Simulation summary

AuAlO2 (space group P3m1) by MACE-MPA-0 (machine-learned potential) (remark: without LO-TO splitting) => top zone-centre optical mode 797 cm^-1
Al$_{2}$AsSb (space group P3m1) by PET-MAD-S 1.6 (machine-learned potential) (remark: without LO-TO splitting) => top zone-centre optical mode 351 cm^-1